Q: What does r2SCAN with HSE06 band edges give for Sn on the Bi site (Sn_{Bi}) in Bi2Si3O9 in P6_3/m (in the growth that favours it most)?
A: The formation energy at the VBM for charge state +1 is -0.24 eV, the formation energy at the VBM for charge state 0 is 1.68 eV and the formation energy at the VBM for charge state -1 is 4.03 eV.

Q: What does r2SCAN+U give for La2Ni2O5 in C2/c?
A: The shortest Ni–O distance is 1.86 angstrom and the shortest La–O distance is 2.39 angstrom.

Task: estimate the r2SCAN result for the (001) facet of Sc2FeSi2 in C2/m (top layer Sc, then Si).
Answer: WF 3.48 eV

Task: estimate the r2SCAN result for TaFeP in Pnma.
Answer: volume 12.4 A^3/atom

Task: estimate the r2SCAN with HSE06 band edges result for interstitial O in Cd2OSe in I-42d (in the growth that favours it most).
Answer: energy of defect formation with the Fermi level at the gap centre 1.28 eV

Q: What does r2SCAN give for a neutral Ir vacancy in Ir3Si4 in Pnma (site 4c at 0.18 0.25 0.0, Ir-rich)?
A: The formation enthalpy is 3.16 eV.

Q: What does HSE06 give for a N–S defect pair (N_{O}–S_{O}) in β-gallia in C2/m (remark: N_O–S_O(+5) may not be converged; the host may rearrange around N_O–S_O(+5); S_O(+4) may not be converged; the host may rearrange around S_O(+4))?
A: The binding energy (positive if bound) for Fermi level at the host's own trapped hole's level is -1.59 eV.

Q: What does HSE06 give for the (11-1) facet of beryllium diphosphide (BeP2) in C2/c (top layer Be3P3, then BeP5, from the bulk band edges)?
A: The E_vac − E_CBM is 3.85 eV.

Q: What does r2SCAN with HSE06 band edges give for antisite Mg on the Cu sublattice (Mg_{Cu}) in CuMg2AlSe4 in I-42m (in the growth that favours it most)?
A: The energy of defect formation with the Fermi level at the gap centre is 0.31 eV.

Task: estimate the r2SCAN+rVV10 result for a random alloy of CdS0.886Se0.114 in P63mc.
Answer: volume 25.4 A^3/atom

Q: What does r2SCAN give for the (103) facet of SrPtAuAl5 in Imm2 (top layer Au, then 2 Al)?
A: The WF is 4.03 eV.

Task: estimate the HSE06 result for the (10-17) surface of CrBr3 in R-3 (ending in Br over Br, Br, Cr, Br and Cr, from the bulk band edges).
Answer: E_vac − E_CBM 4.86 eV

Q: What does r2SCAN give for the Ba–Ta antisite pair in Ba3Ta4O12 in Im-3m (charge: 0) (remark: ends as another defect, in which an exchanged atom lies far from the site that it was given)?
A: The energy cost of swapping two nearby atoms is 6.88 eV.

Task: estimate the r2SCAN+rVV10 with HSE06 band edges result for a missing Ba atom (v_{Ba}) in BaIn2Se4 in Fddd (site 8b at 0.12 0.12 0.62).
Answer: (2+/0) level relative to the valence band maximum 0.66 eV, (2+/0) level's depth below the conduction band minimum 2.01 eV, (−/2−) level relative to the valence band maximum 0.96 eV and (−/2−) level's depth below the conduction band minimum 1.71 eV

Q: What does r2SCAN give for the (110) surface of pseudocubic Si3P4 in P-43m (ending in P over 2 Si)?
A: The WF is 4.74 eV.

Task: estimate the r2SCAN result for the (001) facet of Sr3CuFe2O8 in Pmmm (top layer SrO, then FeO2).
Answer: WF 2.91 eV

Q: What does r2SCAN+rVV10 with HSE06 band edges give for a missing Cd atom (v_{Cd}) in MgCdZn2Te4 in I-42m?
A: The zero-phonon line (ZPL) for electron capture at q = -1 is 1.29 eV, the lattice relaxation energy for electron capture by the -1 charge state is 0.29 eV, the average phonon energy ⟨ħω⟩ for electron trapping at a defect of charge -1 is 19 meV, the Huang–Rhys factor S (lower bound, electron capture, q = -1) is 15.1, the configuration-coordinate crossing-point barrier for electron capture by the -1 charge state is 0.88 eV and the PL peak position for radiative electron capture by the -1 charge state is 1.00 eV.

Task: estimate the DD-RSH-CAM result for Ho on Cs's site in Cs2I4O11 in P21/c (site 4e at 0.37 0.25 0.43) (remark: further charges may be stable; 4f levels left out).
Answer: (2+/0) level relative to the valence band maximum 3.31 eV and (2+/0) level's depth below the conduction band minimum 2.56 eV

Task: estimate the HSE06 result for Cl on the O site (Cl_{O}) in α-vanadia (site 4e at 0.25 0.1 0.49) (remark: further charges may be stable).
Answer: FWHM at 300 K of the luminescence from hole capture by a centre of charge 0 0.64 eV

Q: What does r2SCAN+rVV10 give for a self-trapped hole (STH) in Ba3P2Se8 in P2_1/c (remark: no self-trapped carrier was found)?
A: The polaron self-trapping energy is 0.00 eV.

Q: What does r2SCAN+rVV10 give for the (100) facet of C3H8Cl5N2NaO2Os in P-1 (top layer Cl (out of H2ClO), then H2O (out of H2ClO) and Cl)?
A: The position of filled surface states above the valence band edge is 0.31 eV, the offset of the empty surface band minimum below the bulk CBM is 0.12 eV and the directionally averaged tensile surface stress is -0.1 N/m.

Q: What does r2SCAN give for the (110) facet of thortveitite-type magnesium diarsenate in C2/m (top layer 2 O, then Mg, from the bulk band edges)?
A: The E_vac − E_CBM is 3.77 eV.

Task: estimate the r2SCAN result for Na4PbO4 in P-1.
Answer: ΔH_f -1.43 eV/atom

Q: What does HSE06 give for Li on the Cd site (Li_{Cd}) in cadmium orthoarsenate (Cd3(AsO4)2) in P2_1/c (site 4e at 0.36 0.69 0.63)?
A: The (+/0) level relative to the valence band maximum is 0.52 eV, the donor ionization energy (+/0) is 2.99 eV, the acceptor ionization energy (0/−) is 0.70 eV and the (0/−) level's depth below the conduction band minimum is 2.80 eV.

Q: What does r2SCAN give for the (011) facet of Ni2RhS4 in Imma (top layer half a plane of Ni2Rh, then 4 S)?
A: The local moment on the nickel atoms nearest the surface is 0.09 μB.

Task: estimate the HSE06 result for the (100) facet of Sr2BN2F in Pnma (top layer Sr, then F, from the bulk band edges).
Answer: ionisation energy 3.46 eV

Task: estimate the HSE06 result for N on the O site (N_{O}) in M'-type lutetium orthotantalate (site 4g at 0.27 0.43 -0.0) (remark: further charges may be stable).
Answer: (3+/2+) level relative to the valence band maximum 1.70 eV, (3+/2+) level's depth below the conduction band minimum 4.05 eV, (2+/−) level relative to the valence band maximum 1.92 eV and (2+/−) level's depth below the conduction band minimum 3.83 eV

Task: estimate the HSE06 result for Pb on the Bi site (Pb_{Bi}) in β-bismuth orthoniobate (site 2i at 0.27 0.12 0.63).
Answer: (+/−) level relative to the valence band maximum 0.90 eV and (+/−) level's depth below the conduction band minimum 2.94 eV

Q: What does HSE06 give for a Sc–Y defect pair (Sc_{Hf}–Y_{Hf}) in monoclinic hafnium dioxide in P2_1/c (remark: the host may rearrange around Sc_Hf–Y_Hf(+2); the host may rearrange around Sc_Hf(+1); the host may rearrange around Y_Hf(+1))?
A: The binding energy (positive if bound) for (Sc_{Hf}–Y_{Hf}) (q = +2) from Sc_{Hf} (q = +1) + Y_{Hf} (q = +1) is 1.17 eV.

Q: What does r2SCAN give for the (001) surface of PbTi2O6 in C2/m (ending in O over Pb, from the bulk band edges)?
A: The E_vac − E_CBM is 5.93 eV.

Task: estimate the PBE0 result for a Hf–vacancy defect pair (Hf_{In}–v_{O}) in bixbyite indium sesquioxide.
Answer: (3+/2+) level relative to the valence band maximum 2.72 eV and (2+/+) level relative to the valence band maximum 2.76 eV

Q: What does r2SCAN+rVV10 with HSE06 band edges give for a missing Sb atom (v_{Sb}) in CdGa4Sb4Se in R3m (site 3a at 0 0 0.95) (remark: further charges may be stable)?
A: The zero-phonon line (ZPL) for electron capture at q = 0 is 0.61 eV, the lattice relaxation energy for electron capture by the 0 charge state is 0.22 eV, the average phonon energy ⟨ħω⟩ for electron trapping at a defect of charge 0 is 17 meV, the Huang–Rhys factor S (lower bound, electron capture, q = 0) is 12.6, the configuration-coordinate crossing-point barrier for electron capture by the 0 charge state is 0.18 eV and the PL peak position for radiative electron capture by the 0 charge state is 0.40 eV.